crystal  space group  functional  remark  result
trigonal CsLaHgCl6 (cesium lanthanum mercury chloride)  P-31c  r²SCAN+rVV10  -  closest Hg–Cl contact distance 2.69 Å; closest La–Cl contact distance 2.80 Å; closest Cs–Cl contact distance 3.43 Å
rhombohedral intermetallic Ba2NiRhGa6  R-3m  DFT (r2SCAN)  -  n(Ba 5p) per atom summed over filled states 5.9; normalized first moment of the occupied Ba 5p projected density of states about E_F -13.84 eV; n(Ni 3d) per atom summed over filled states 8.9; normalized first moment of the occupied Ni 3d projected density of states about E_F -2.21 eV; n(Rh 4d) per atom summed over filled states 8.4; normalized first moment of the occupied Rh 4d projected density of states about E_F -3.01 eV
trigonal Rb3Na2PbF9 (rubidium sodium lead fluoride)  P-3m1  DFT (r2SCAN)  -  electron effective mass 1.60 m₀
KNp6O18  P1  r²SCAN+U  -  n(K 3p) per atom summed over filled states 6.0; normalized first moment of the occupied K 3p projected density of states about the VBM -12.59 eV; n(Np 6d) per atom summed over filled states 1.5; normalized first moment of the occupied Np 6d projected density of states about the VBM -3.75 eV; n(Np 5f) per atom summed over filled states 3.6; normalized first moment of the occupied Np 5f projected density of states about the VBM -1.87 eV
hexagonal TlCoCl3 (thallium cobalt chloride)  P6_3/mmc  r²SCAN+U  -  average Bader volume per Tl atom 31.6 Å^3; average Bader volume per Co atom 10.3 Å^3; average Bader volume per Cl atom 27.3 Å^3
monoclinic RbK3In2Cl6 (rubidium potassium indium chloride)  C2/m  r²SCAN+rVV10  -  magnitude of the In quadrupole coupling constant 11.0 MHz; highest In NQR frequency 1.83 MHz
orthorhombic Ni2InAs (nickel indium arsenide)  Pbcm  DFT (r2SCAN)  -  ΔH_f -0.3 eV/atom
tetragonal BaMgAu5Si2 (barium magnesium gold silicide)  P4/mmm  DFT (r2SCAN)  -  ΔH_f -0.4 eV/atom
triclinic K2CaSi4O10  P-1  DFT (r2SCAN)  -  hole effective mass along a direction 22° from [011] 8.7 m₀; hole effective mass along a direction 11° from [01−1] 17 m₀
rhombohedral ScZrPTe  R3m  DFT (r2SCAN)  -  volume 22 Å^3/atom
C14H18  P21/c  r²SCAN+rVV10  -  11 component of the elastic stiffness tensor in Voigt notation 19.1 GPa; 12 component of the elastic stiffness tensor in Voigt notation 9.9 GPa; 13 component of the elastic stiffness tensor in Voigt notation 7.7 GPa; 22 component of the elastic stiffness tensor in Voigt notation 17.2 GPa; 23 component of the elastic stiffness tensor in Voigt notation 7.1 GPa; 33 component of the elastic stiffness tensor in Voigt notation 18.9 GPa
hexagonal La2Mn3Cu9As7 (lanthanum manganese copper arsenide)  P-6  DFT (r2SCAN)  -  optical reflectivity R at 450 nm 50 %; optical reflectivity R at 550 nm 53 %; optical reflectivity R at 633 nm 52 %; optical reflectivity R at 650 nm 52 %
monoclinic CH4N5Cl  Cc  DFT (r2SCAN)  -  band gap E_g neglecting spin-orbit coupling (r2SCAN) 3.91 eV
tetragonal intermetallic ScAl8  I4/mmm  DFT (r2SCAN)  -  small-sphere absorption in water over the 400–700 nm range 6.2 μm²/μm³; small-sphere absorption in water over the 700–1350 nm range 1.7 μm²/μm³
tetragonal intermetallic Ti5NiZn4  P4/mmm  DFT (r2SCAN)  -  small-sphere absorption in water over the 400–700 nm range 15 μm²/μm³; small-sphere absorption in water over the 700–1350 nm range 6.5 μm²/μm³
rhombohedral Ni2AuGe4 (nickel gold germanide)  R-3m  DFT (r2SCAN)  -  11 component of the elastic stiffness tensor in Voigt notation 177 GPa; 12 component of the elastic stiffness tensor in Voigt notation 103 GPa; 13 component of the elastic stiffness tensor in Voigt notation 74.8 GPa; 33 component of the elastic stiffness tensor in Voigt notation 238 GPa; 44 component of the elastic stiffness tensor in Voigt notation 30.7 GPa; 14 component of the elastic stiffness tensor in Voigt notation -8.0 GPa
orthorhombic intermetallic LaYGa3  Cmcm  DFT (r2SCAN)  -  distance between nearest gallium atoms 2.45 Å; closest Y–Ga contact distance 3.05 Å; closest La–Ga contact distance 3.28 Å
Ca2Pt4InAl3  P-4m2  DFT (r2SCAN)  -  wavelength of the dip in R(λ) 400 nm; dip reflectivity R_dip 38 %
orthorhombic Ho3Co2Ge3 (holmium cobalt germanide)  Cmcm  DFT (r2SCAN)  metallic, and in good metals electrons carry most of the heat  K/μ 1.50; speed of longitudinal sound waves 4.58 km/s; transverse sound velocity 2.72 km/s; v_m 3.01 km/s; θ_Debye 338 K; minimum phonon thermal conductivity 0.79 W m-1 K-1
CsHfSe2F  P21/m  r²SCAN+rVV10 shifted to the HSE06 gap  -  index of refraction for 589 nm light polarized perpendicular to the bc-plane 2.11; index of refraction along c at a wavelength of 589 nm 2.43; index of refraction along b at a wavelength of 589 nm 2.97
hexagonal Sr2Au6Si3 (strontium gold silicide)  P-62m  DFT (r2SCAN)  -  ΔH_f -0.5 eV/atom
hexagonal intermetallic Hf3CuAu2Al3  P-62m  DFT (r2SCAN)  -  interband part of Im ε(ω) at a photon energy of 3 eV 16; interband part of Im ε(ω) at a photon energy of 5 eV 11
tetragonal ZnGa2Te4 (zinc gallium telluride)  I-42m  r²SCAN+rVV10  -  in-plane (ab) hole effective mass 0.37 m₀; hole eff. mass (c direction) 0.52 m₀
monoclinic IrGe2 (iridium germanide)  C2/m  DFT (r2SCAN)  -  wavelength of the dip in R(λ) 700 nm; dip reflectivity R_dip 44 %
trigonal intermetallic Ba2PtZn6  P-3m1  DFT (r2SCAN)  -  L* 84; a* -2; color parameter b* 4; metric chroma C*_ab 5
triclinic Ga  P-1  DFT (r2SCAN)  -  hyperbolic window width 0.00 eV; average interband ε₂ between 800 and 2500 nm 47
CsPaBr4  C2/m  r²SCAN+rVV10  -  m(Pa) 1.58 Bohr magnetons
orthorhombic Ca3AlP3 (calcium aluminum phosphide)  Pnma  DFT (r2SCAN)  -  11 component of the elastic stiffness tensor in Voigt notation 83.7 GPa; 12 component of the elastic stiffness tensor in Voigt notation 37.9 GPa; 13 component of the elastic stiffness tensor in Voigt notation 30.2 GPa; 22 component of the elastic stiffness tensor in Voigt notation 127 GPa; 23 component of the elastic stiffness tensor in Voigt notation 31.7 GPa; 33 component of the elastic stiffness tensor in Voigt notation 91.8 GPa
Sr2YMn3O8  P4/mmm  r²SCAN+U  -  logarithmic volume derivative of the magnetic moment 0.29; bulk modulus −V(∂P/∂V) 139 GPa
Cs2RbZrCl6  R-3m  hybrid DFT (HSE06)  -  magnitude of the largest Zr magnetic moment within atomic spheres 0.56 Bohr magnetons
tetragonal intermetallic Fe3Ir4  I4/mmm  DFT (r2SCAN)  -  unscreened Drude plasma energy 5.37 eV; minimum Drude plasma frequency over polarization directions 3.24 eV; localized surface plasmon resonance quality factor −ε_1/ε_2 at 633 nm 0.32; α_s (opaque sample) 29 %; fraction of daylight transmitted by a 10-nm-thick film 13 %; hyperbolic window width 0.00 eV
tetragonal KCaHF2  P4/mmm  r²SCAN with spin–orbit coupling  -  SOC-induced valence-band spin splitting 0.00 meV; valence-band spin-splitting coefficient α 0.00 eV Å; conduction band spin-splitting energy 0.00 meV; SOC-induced spin-splitting parameter α (conduction band) 0.00 eV Å